low quartz (silicon(IV) oxide), complex formed by a Si vacancy and a H interstitial (V_Si–H_i) | PBE0 (remark: v_Si–H_i(-3) may not be converged; the host may rearrange around v_Si(-2)) | complex binding energy ((V_Si-H_i)^{3-} from V_Si^{2-} + H_i^{1-}, > 0 is attractive) 5.94 eV
Ta4Nb5In in P4/mmm, (100) surface, ending in Ta4In over 5 Nb and, on the other side, ending in 5 Nb over Ta4In | r2SCAN meta-GGA | averaged surface energy E_surf 2.44 J m-2 | tensile surface stress averaged over both faces and all in-plane directions 1.4 N/m